First-principles data

With r²SCAN ΔSCF on r²SCAN+rVV10 geometries, we obtain for a C atom (in C2H5Cl3Mo; bonded to 2 H, C and Mo) of the adsorbed product of the step O-MoCl4* + BEt3 → O-MoEtCl3* + BEt2Cl (earlier: MoCl5 binds at O-H and loses Cl as HCl) on (101)-oriented α-cristobalite SiO2 with a single-silanol surface concentration of 4.9 × 10¹⁴ cm⁻² (coverage 0.61 × 10¹⁴ cm⁻²) (remark: not checked against measurements; the product may have lower forms) a core-level C 1s binding-energy shift (relative to C bonded to 3 H and C in gaseous BEt3) of -0.42 eV, an initial-state part of the C 1s shift (relative to C bonded to 3 H and C in gaseous BEt3) of 1.39 eV and a final-state (screening) part of the C 1s shift (relative to C bonded to 3 H and C in gaseous BEt3) of -1.81 eV.
Calculations on a free-standing [100] nanowire (d = 1.51 nm) of Al (space group Fm-3m) (45-atom repeat unit, axial transport at 300 K) with PBEsol on rescaled r²SCAN geometries (remark: not checked against measurements) yield a ballistic conductance (Fermi level shifted by -0.2 eV) of 27.5 G₀, a ballistic conductance (Fermi level shifted by -0.1 eV) of 28.8 G₀, a ballistic conductance (Fermi level shifted by +0.1 eV) of 29.4 G₀ and a ballistic conductance (Fermi level shifted by +0.2 eV) of 30.2 G₀.